Calculated properties

hafnium silicate (HfSiO4) [I41/amd], nearest-neighbor Al(Si)–F(O) pair; hybrid DFT (HSE06); total spin moment for q = +1 1 μB; total spin moment for q = 0 0 μB
Ti0.938V0.062O2 [Pbca], random alloy; DFT (r2SCAN); heat of formation -3.3 eV per atom